First-principles data

We ran r2SCAN on TaNi3S4 [P-43m] and found that its calculated band gap of the insulating spin channel is 2.14 eV.
We ran r2SCAN on Cu2P3O10 [P21/m] and found that its calculated band gap of the insulating spin channel is 5.74 eV.
We ran r2SCAN on KV2S3 [Cmcm] and found that its calculated band gap of the insulating spin channel is 0.96 eV.
We ran r2SCAN+rVV10 on Cs2DyPu2S6 [C2/m] (remark: 4f levels left out) and found that its calculated band gap of the insulating spin channel is 3.09 eV.